Computed values

compound & theory & remark & nearest-neighbour distance to Co at the saddle point for the most facile hop [Å] & Δz from the clean surface's topmost atom, at the saddle point of the hop with the lowest activation energy [Å] & Bader charge at the saddle point of the lowest-barrier hop [e] & absolute Hirshfeld spin moment of the adatom at the saddle point of the easiest hop [μB] \\
\hline
single adatom of Ru on Co(0001) with one quarter of its top-layer sites taken by Au & RPBE & the added element's arrangement is assumed & 2.25 & 1.46 & 0.13 & 2.37 \\